First-principles data

At the OFR2 level, Co2HfSi2 (I4/mmm) shows a mean density of states in a window of roughly ±0.2 eV centred on EF of 0.461 states/eV per atom.